Simulation summary

Ta2V4O9 (#167) | r2SCAN+U | mass density 7.27 g/cc
TlNO3-III (#62), (010) surface | r²SCAN | ionisation energy 6.06 eV
Li2HgGeTe4 (#121), temperature: 600, bands: hse06, carriers: electrons, doping: 19 | r2SCAN's bands fitted to HSE06's (with spin-orbit coupling) | band gap used in the calculation (HSE06 with spin-orbit coupling) 0.95 eV
MgHf3CN3 (Pm-3m) | r²SCAN | enthalpy of formation -1.67 eV per atom
ScCuGe (#216) | r²SCAN | mean atomic volume 17.2 Å³ per atom
La2ZrTiO4N2 (P21) | TASK | excess of the minimum direct energy gap over Eg (DFT, TASK functional) 0.00 eV
ZnSn3O4 (#225), (111) surface | r²SCAN | ionisation energy 4.45 eV
Cr2C (#60) | r²SCAN | enthalpy of formation 0.00 eV per atom
CoS (#216), temperature: 300 | r²SCAN | 4-phonon to total scattering rate ratio for heat-carrying modes (phonon BTE, r2SCAN, 300 K) 19.0 % | κ-weighted median phonon MFP (r2SCAN, BTE, 300 K) 385.6 nm
Be2SeS (#33) | DD-RSH-CAM with spin-orbit coupling | calculated band gap 4.78 eV
α-P3N5 (#15) | HSE | calculated band gap 5.06 eV [experiment: P3N5 (amorphous): optical gap = 5.1 eV (film, approximate value)]
Os5Al3 (P4/mmm) | r2SCAN, with independent particles | optical constant k of the film at 248 nm 2.51 | film RI at 248 nm 1.93
CaAg4Al8Si (#99), (112) surface | r²SCAN | surface energy 1.09 J/m2
Ba4PbBi5 (#47) | r2SCAN+rVV10 | compression modulus 36 GPa
MgZr2N3 (#164), spin-orbit: if heavy | r²SCAN | ρph(300 K) along the most conductive axis 49.01 μΩ·cm | electrical resistivity anisotropy ratio (max/min) 3.70 | electrical resistivity due to phonon scattering at 77 K in the Ziman approximation, using r2SCAN with any correction for spin-orbit interaction 8.05 μΩ·cm | r2SCAN phonon-limited temperature coefficient of resistivity α at 300 K with any correction for spin-orbit coupling 0.401 % per K | r2SCAN Drude scattering time τ of electrons at 300 K, including any SOC correction 3.9 fs | plasma frequency (r2SCAN, with any SOC correction) 4.39 eV
Ba3Sr2In2Se6 (#166) | r²SCAN | enthalpy of formation -1.91 eV per atom